At the r2SCAN ΔSCF on r2SCAN+rVV10 geometries level, a surface C atom (bonded to 3 H, and to C of the adsorbate; 1.2 Å below the adsorbate-free surface's top heavy atom) beside reacted tBuCOOH (turned into C6H13O2 (with CH3 from the slab, on Si)) on α-cristobalite SiO2(101) surface with 2.4 OSi(CH3)3 and 2.4 OH groups per nm² (coverage 0.61 per nm²) (remark: its lab check passed, but had no case like this; one of several forms of this termination; other products may be lower) shows a core-level C 1s binding energy (from the vacuum level of the adsorbate-free surface, calibrated to one measured line) of 289.53 eV.